Computed values

compound & symmetry & system & theory & result \\
\hline
MnFe2CoNi2 & P4mm & (110) surface plane, 6.9 Å film & HSEsol & spin polarisation near the Fermi level -29.30 %; highest spin magnetic moment among all atomic sites 4.196 μB \\
La2CuO4 & Cmce & Co substituting for Cu, 1 in 4 & r²SCAN & spin polarisation near the Fermi level -33.73 %; total magnetization of the cell 2 μB; highest spin magnetic moment among all atomic sites 2.355 μB \\